* brookite TiO2 with 3 Zr for Ti in 8 formula units, one quasi-random cell, stress-free: GGA-PBEsol (remark: the same calculation in r2SCAN+rVV10 missed its lab check; the brookite cell is partly reconstructed; these methods wrongly put other TiO2 phases below rutile; the brookite cell's phonons weren't tested) relative phase energy E − E(rutile) -58.2 meV per formula unit